Calculated properties

ωB97M-V/C-PCM//B3LYP-D4 predicts that water-induced Si–Si bond scission in the Si(OH)3-Si(SiH3)3 cluster model of silicon in aqueous solution (3 further explicit waters, in pure water, associative path) (remark: this method missed its lab check; in ωB97M-V/SMD it lies below a neighboring minimum, so is no barrier from that side) has a Gibbs free energy of the first transition state (Si-O bond formation) relative to the separated reactants at 25 °C of 57.1 kJ mol⁻¹.
r²SCAN-D4/SMD//B3LYP-D4 gives the aqueous cleavage of the Si-O bond of SiF3-OSiF3 (a cluster model of SiO2) by HF2⁻ (3 further explicit waters, etchant at 1 mol/L, associative path) (remark: this method missed its lab check; no saddle was found, so a constrained structure stands in for it) a Gibbs free energy of the first transition state (Si-F bond formation) relative to the separated reactants at 25 °C of 17.5 kJ mol⁻¹.
r²SCAN-D4/SMD//B3LYP-D4 gives the aqueous oxidation of the Si-H bond of Si(SiH3)2F-H (a cluster model of silicon) by H2O2 with HCl (3 further explicit waters, etchant at 1 mol/L, its parts already together, multistep oxidation) (remark: this method missed its lab check; in ωB97M-V/SMD it lies below a neighboring minimum, so is no barrier from that side) a Gibbs free energy difference ΔG at 25 °C of transition state 1 (Si-O formation accompanied by H transfer) with respect to the sum of the isolated reactants of 54.5 kJ mol⁻¹.
LC-ωPBE-D3(BJ)/SMD//B3LYP-D4 gives In–O bond cleavage in InF2(H2O)-OIn(OH)2(H2O) (a cluster model of In2O3) by HCl in aqueous solution (3 further explicit waters, etchant at 1 mol/L, its parts already together, a path on which the metal first binds the new group) (remark: this method missed its lab check; includes the metal's uptake of water; the metal may hold too few waters; forms with a further bridge, which can be much lower, were left out) a Gibbs free energy of the first transition state (In-Cl bond formation) relative to the separated reactants at 25 °C of -74.3 kJ mol⁻¹, a ΔG(INT) relative to isolated reactants (bond unbroken, new metal-bound group other than H₂O, T = 25 °C) of -121.4 kJ mol⁻¹, a ΔG of TS2 vs. separated reactants (In–O cleavage, 25 °C) of -85.7 kJ mol⁻¹ and a relative Gibbs energy of the post-reaction complex (25 °C, separated reactants as zero) of -99.5 kJ mol⁻¹.
ωB97M-V/SMD//B3LYP-D4 gives the aqueous cleavage of the Hf-N bond of Hf(OH)3-NHHf(OH)3 (a cluster model of the oxidised surface of a nitride of Hf) by H2O2 (keeping its O-O bond) (3 further explicit waters, etchant at 1 mol/L, a path on which the metal first binds the new group) (remark: this method missed its lab check; includes the metal's uptake of water; the metal may hold too few waters; forms with a further bridge, which can be much lower, were left out) a Gibbs free energy of the first transition state (Hf-O bond formation) relative to the separated reactants at 25 °C of -141.8 kJ mol⁻¹, a Gibbs energy of the 2nd intermediate with respect to the infinitely separated reactants at 25 °C (bond retained, new group other than water coordinated to the metal) of -189.9 kJ mol⁻¹, a third-intermediate free energy relative to infinitely separated reactants (non-water ligand added to the metal, bond still intact, T = 25 °C) of -189.5 kJ mol⁻¹ and a G(TS4) − G(separated reactants) for Hf-N cleavage at 25 °C of -121.3 kJ mol⁻¹.
LC-ωPBE-D3(BJ)/SMD//B3LYP-D4 gives the wet-etch step in which aqueous HF cleaves the Si-H bond on silicon (modeled as the cluster SiH(SiH3)F-H) (3 further explicit waters, etchant at 1 mol/L, associative path) (remark: this method missed its lab check; in ωB97M-V/SMD it lies below a neighboring minimum, so is no barrier from that side) a Gibbs free energy difference ΔG at 25 °C of transition state 1 (Si-F formation accompanied by H transfer) with respect to the sum of the isolated reactants of 27.4 kJ mol⁻¹.
LC-ωPBE-D3(BJ)/SMD//B3LYP-D4 predicts that the aqueous oxidation of the Ge-Ge bond of GeH(OH)2-GeH3 (a cluster model of germanium) by H2O2 with NH3 (3 further explicit waters, etchant at 1 mol/L, its parts already together, multistep oxidation) (remark: this method missed its lab check; in ωB97M-V/SMD it lies below a neighboring minimum, so is no barrier from that side) has a Gibbs free energy difference ΔG at 25 °C of transition state 1 (Ge-O formation accompanied by H transfer) with respect to the sum of the isolated reactants of 38.4 kJ mol⁻¹.
PBE0-D3(BJ)/SMD//B3LYP-D4 gives the aqueous oxidation of the Si-Sb bond of SiH2(OH)-SbH2 (a cluster model of antimony-doped silicon) by peracetic acid (3 further explicit waters, etchant at 1 mol/L, multistep oxidation) (remark: this method missed its lab check; in ωB97M-V/SMD it lies below a neighboring minimum, so is no barrier from that side) a Gibbs free energy difference ΔG at 25 °C of transition state 1 (Si-O formation accompanied by H transfer) with respect to the sum of the isolated reactants of 70.7 kJ mol⁻¹.
ωB97M-V/SMD//B3LYP-D4 gives the aqueous cleavage of the Si-N bond of SiF3-N(SiH3)2 (a cluster model of silicon nitride) by HF2⁻ (no further explicit waters, etchant at 1 mol/L, associative path) (remark: this method missed its lab check; no saddle was found, so a constrained structure stands in for it; in ωB97M-V/SMD it lies below a neighboring minimum, so is no barrier from that side; with so few waters the separated reactants lie too high, so the etchant seems too reactive) a Gibbs free energy of the first transition state (Si-F bond formation) relative to the separated reactants at 25 °C of 24.4 kJ mol⁻¹.
ωB97M-V/C-PCM//B3LYP-D4 gives the aqueous cleavage of the Si-Si bond of Si(OSiH3)2(SiH3)-SiH3 (a cluster model of silicon under its native oxide) by F⁻ (3 further explicit waters, etchant at 1 mol/L, associative path) (remark: this method missed its lab check; no saddle was found, so a constrained structure stands in for it; in ωB97M-V/SMD it lies below a neighboring minimum, so is no barrier from that side) a Gibbs free energy of the first transition state (Si-F bond formation) relative to the separated reactants at 25 °C of 20.1 kJ mol⁻¹.
ωB97M-V/SMD//B3LYP-D4 gives the aqueous cleavage of the Ge-Ge bond of Ge(OGeH3)(GeH3)2-GeH3 (a cluster model of germanium under its native oxide) by F⁻ (3 further explicit waters, etchant at 1 mol/L, direct path with no adduct) (remark: this method missed its lab check; no saddle was found, so a constrained structure stands in for it) a relative Gibbs free energy of TS1 (Ge-F bond making, Ge-Ge bond breaking, 25 °C, separated reactants = 0) of 112.9 kJ mol⁻¹.
r²SCAN-D4/SMD//B3LYP-D4 gives F⁻-induced Ge-Si bond rupture with NH4⁺ present in the GeH3-SiH3 cluster model of SiGe in aqueous media (3 further explicit waters, etchant at 1 mol/L, its parts already together, direct path with no adduct) (remark: this method missed its lab check; no saddle was found, so a constrained structure stands in for it) a free energy of TS1 (forming Ge-F, breaking Ge-Si) relative to isolated reactants at 25 °C of 166.4 kJ mol⁻¹ and a ΔG(separated reactants → transition state 2) for forming the Ge–O bond at 25 °C of 170.0 kJ mol⁻¹.
PBE0-D3(BJ)/SMD//B3LYP-D4 gives the aqueous oxidation of the Ge-Ge bond of Ge(GeH3)2(OH)-GeH3 (a cluster model of germanium) by H2O2 with F⁻ (3 further explicit waters, etchant at 1 mol/L, its parts already together, multistep oxidation) (remark: this method missed its lab check; in ωB97M-V/SMD it lies below a neighboring minimum, so is no barrier from that side) a G(TS1) − ΣG(isolated reactants) at 25 °C (Ge–O bond formation and 2 H transfers) of 63.6 kJ mol⁻¹.
PBE0-D3(BJ)/SMD//B3LYP-D4 predicts that the aqueous hydrolysis of the Si-O bond of the silicon cluster model SiH2(SiH3)-OH (3 further explicit waters, in pure water, associative path) (remark: this method missed its lab check; in ωB97M-V/SMD it lies below a neighboring minimum, so is no barrier from that side) has a G(TS1) − ΣG(isolated reactants) at 25 °C (Si–O bond formation and 2 H transfers) of 81.7 kJ mol⁻¹ and a Gibbs free energy of TS2 (Si–O bond cleavage with 2 H transfers) relative to the separated reactants at 25 °C of 83.3 kJ mol⁻¹.
ωB97M-V/SMD//B3LYP-D4 predicts that the wet-etch step in which aqueous F⁻ breaks the Si-C bond of the SiC or SiCO model cluster SiF3-C(SiH3)3 (3 further explicit waters, etchant at 1 mol/L, associative path) (remark: this method missed its lab check; no saddle was found, so a constrained structure stands in for it; in ωB97M-V/SMD it lies below a neighboring minimum, so is no barrier from that side) has a Gibbs free energy of the first transition state (Si-F bond formation) relative to the separated reactants at 25 °C of 36.9 kJ mol⁻¹.
ωB97M-V/SMD//B3LYP-D4 gives the aqueous cleavage of the Si-H bond of Si-H on the dimer of a nine-atom cage cut from Si(100) and capped with H (a cluster model of silicon) by HF2⁻ with NH4⁺ (3 further explicit waters, etchant at 1 mol/L, its parts already together, associative path) (remark: this method missed its lab check; the vibrations don't confirm a saddle) a G(TS1) − ΣG(isolated reactants) at 25 °C (Si–F bond formation and 2 H transfers) of 81.8 kJ mol⁻¹.
ωB97M-V/SMD//B3LYP-D4 predicts that Ga–P bond cleavage in Ga(OH)2(H2O)-PH2 (a cluster model of GaP) by HBr in aqueous solution (3 further explicit waters, etchant at 1 mol/L, its parts already together, a path on which the metal first binds the new group) (remark: this method missed its lab check; the vibrations don't confirm a saddle; includes the metal's uptake of water; the metal may hold too few waters) has a Gibbs free energy of the first transition state (Ga-Br bond formation) relative to the separated reactants at 25 °C of -18.6 kJ mol⁻¹.
PBE0-D3(BJ)/SMD//B3LYP-D4 gives the cleavage by aqueous HF of the Ge–N bond in a GeF3-NH2 cluster modeling the oxidized surface of germanium nitride (3 further explicit waters, etchant at 1 mol/L, associative path) (remark: this method missed its lab check; no saddle was found, so a constrained structure stands in for it) a G(TS1) − ΣG(isolated reactants) at 25 °C (Ge–F bond formation and 2 H transfers) of 28.5 kJ mol⁻¹.
PBE0-D3(BJ)/SMD//B3LYP-D4 gives H3O⁺-assisted Si–O cleavage by aqueous H3PO4 in Si(OH)3-OGe(OH)3 (a cluster model of oxidized SiGe) (3 further explicit waters, etchant at 1 mol/L, its parts already together, associative path) (remark: this method missed its lab check; in ωB97M-V/SMD it lies below a neighboring minimum, so is no barrier from that side) a Gibbs free energy of the first transition state (Si-O bond formation) relative to the separated reactants at 25 °C of 47.5 kJ mol⁻¹ and a free energy at 25 °C of the third activated complex (cleavage of the Si-O bond) with the separated reactants taken as zero of 57.0 kJ mol⁻¹.
DLPNO-CCSD(T)/CBS//B3LYP-D4 plus ωB97M-V/SMD solvation gives the aqueous oxidation of the Ge-Si bond of GeH2F-SiH3 (a cluster model of SiGe) by H2O2 (3 further explicit waters, etchant at 1 mol/L, multistep oxidation) (remark: this method missed its lab check; in ωB97M-V/SMD it lies below a neighboring minimum, so is no barrier from that side) a Gibbs free energy difference ΔG at 25 °C of transition state 1 (Si-O formation accompanied by H transfer) with respect to the sum of the isolated reactants of 75.2 kJ mol⁻¹.
PBE0-D3(BJ)/SMD//B3LYP-D4 gives the aqueous cleavage of the Si-N bond of SiF3-NHCH3 (a cluster model of SiCN) by H3PO4 (3 further explicit waters, etchant at 1 mol/L, associative path) (remark: this method missed its lab check; no saddle was found, so a constrained structure stands in for it) a Gibbs free energy of the first transition state (Si-O bond formation) relative to the separated reactants at 25 °C of 28.9 kJ mol⁻¹.
ωB97M-V/SMD//B3LYP-D4 gives the aqueous cleavage of the Ge-Si bond of GeH-Si at a corner of a ten-atom cage cut from silicon and capped with H, as on a (111) face, with Si elsewhere (a cluster model of SiGe) by OH⁻ (3 further explicit waters, etchant at 1 mol/L, direct path with no adduct) (remark: this method missed its lab check) a free energy of TS1 (forming Ge-O, breaking Ge-Si) relative to isolated reactants at 25 °C of 112.3 kJ mol⁻¹.
ωB97M-V/SMD//B3LYP-D4 gives the aqueous cleavage of the Si-O bond of Si(SiH3)3-OH (a cluster model of silicon) by acid hydrolysis with H3O⁺ (3 further explicit waters, etchant at 1 mol/L, associative path) (remark: this method missed its lab check; no saddle was found, so a constrained structure stands in for it; in ωB97M-V/SMD it lies below a neighboring minimum, so is no barrier from that side; probably too high, as the hydronium must stay beside the bond) a Gibbs free energy of the first transition state (Si-O bond formation) relative to the separated reactants at 25 °C of 68.7 kJ mol⁻¹.
PBE0-D3(BJ)/SMD//B3LYP-D4 gives the aqueous cleavage of the Si-C bond of SiH-CH2 at a corner of the cage Si4(CH2)6, whose other corners bear H (a cluster model of SiC) by water (3 further explicit waters, in pure water, associative path) (remark: this method missed its lab check; in ωB97M-V/SMD it lies below a neighboring minimum, so is no barrier from that side) a G(TS1) − ΣG(isolated reactants) at 25 °C (Si–O bond formation and 2 H transfers) of 178.3 kJ mol⁻¹.
r²SCAN-D4/SMD//B3LYP-D4 predicts that Si–H bond scission by NH2O⁻(aq) in the Si(OSiH3)(SiH3)2–H cluster representing the native oxide of Si (3 further explicit waters, etchant at 1 mol/L, associative path) (remark: this method missed its lab check) has a Gibbs free energy difference ΔG at 25 °C of transition state 1 (Si-O formation accompanied by H transfer) with respect to the sum of the isolated reactants of 12.8 kJ mol⁻¹, a Gibbs free energy change for forming the intermediate adduct from the separated reactants at 25 °C of -19.9 kJ mol⁻¹, a Gibbs free energy ΔG at 25 °C of the second transition state, in which the Si–H bond breaks and hydrogen is transferred, referenced to infinitely separated reactants of 37.0 kJ mol⁻¹ and a relative Gibbs energy of the post-reaction complex (25 °C, separated reactants as zero) of -77.5 kJ mol⁻¹.
ωB97M-V/SMD//B3LYP-D4 predicts that the aqueous oxidation of the Si-Si bond of SiH2(SiH3)-SiH3 (a cluster model of silicon) by HO2⁻ (2 further explicit waters, etchant at 1 mol/L, multistep oxidation) (remark: this method missed its lab check; the vibrations don't confirm a saddle) has a Gibbs free energy of the first transition state (Si-O bond formation) relative to the separated reactants at 25 °C of 32.7 kJ mol⁻¹.
PBE0-D3(BJ)/SMD//B3LYP-D4 predicts that the aqueous-phase hydrolysis of the Si-Ge linkage by water in the SiH2(GeH3)-GeH3 cluster representing SiGe (2 further explicit waters, in pure water, direct path with no adduct) (remark: this method missed its lab check; no saddle was found, so a constrained structure stands in for it) has a Gibbs free energy of the first transition state (Si–O formation, Si–Ge cleavage and H transfer) relative to the separated reactants at 25 °C of 132.9 kJ mol⁻¹.
ωB97M-V/SMD//B3LYP-D4 gives HF2⁻ attack on a WO2(OH)-OWO2OH cluster representing WO3 with W–O bond rupture in aqueous medium (1 further explicit water, etchant at 1 mol/L, a path on which the metal first binds the new group) (remark: this method missed its lab check; the vibrations don't confirm a saddle; includes the metal's uptake of water; the metal may hold too few waters; with so few waters the separated reactants lie too high, so the etchant seems too reactive; forms with a further bridge, which can be much lower, were left out) a Gibbs free energy difference ΔG at 25 °C of transition state 1 (W-F formation accompanied by H transfer) with respect to the sum of the isolated reactants of -7.6 kJ mol⁻¹.
PBE0-D3(BJ)/SMD//B3LYP-D4 gives the aqueous oxidation of the Si-As bond of SiH2(OH)-AsH2 (a cluster model of arsenic-doped silicon) by H2O2 with HF (3 further explicit waters, etchant at 1 mol/L, its parts already together, multistep oxidation) (remark: this method missed its lab check; no saddle was found, so a constrained structure stands in for it; in ωB97M-V/SMD it lies below a neighboring minimum, so is no barrier from that side) a Gibbs free energy difference ΔG at 25 °C of transition state 1 (Si-O formation accompanied by H transfer) with respect to the sum of the isolated reactants of 66.1 kJ mol⁻¹.
ωB97M-V/C-PCM//B3LYP-D4 predicts that the aqueous oxidation of the Si-Si bond of SiF3-SiH2PH2 (a cluster model of phosphorus-doped silicon) by HO2⁻ (3 further explicit waters, etchant at 1 mol/L, multistep oxidation) (remark: this method missed its lab check; no saddle was found, so a constrained structure stands in for it) has a Gibbs free energy of the first transition state (Si-O bond formation) relative to the separated reactants at 25 °C of 25.4 kJ mol⁻¹.
PBE0-D3(BJ)/SMD//B3LYP-D4 gives H3PO4-assisted hydrolysis of the Si–N bond in the silicon nitride cluster model Si(NH2)F2-N(SiH3)2 in aqueous solution (3 further explicit waters, etchant at 1 mol/L, associative path) (remark: this method missed its lab check) a Gibbs free energy of the first transition state (Si-O bond formation) relative to the separated reactants at 25 °C of 34.7 kJ mol⁻¹.
PBE0-D3(BJ)/SMD//B3LYP-D4 predicts that the aqueous cleavage of the Nb-O bond of NbO(OH)2-ONbO(OH)2 (a cluster model of Nb2O5) by HF with H3O⁺ (3 further explicit waters, etchant at 1 mol/L, its parts already together, a path on which the metal first binds the new group) (remark: this method missed its lab check; includes the metal's uptake of water; the metal may hold too few waters; forms with a further bridge, which can be much lower, were left out) has a Gibbs free energy difference ΔG at 25 °C of transition state 1 (Nb-F formation accompanied by H transfer) with respect to the sum of the isolated reactants of -6.6 kJ mol⁻¹, a ΔG(INT) relative to isolated reactants (bond unbroken, new metal-bound group other than H₂O, T = 25 °C) of -60.2 kJ mol⁻¹, a ΔG of TS2 vs. separated reactants (Nb–O cleavage, 25 °C) of -26.4 kJ mol⁻¹ and a relative Gibbs energy of the post-reaction complex (25 °C, separated reactants as zero) of -44.6 kJ mol⁻¹.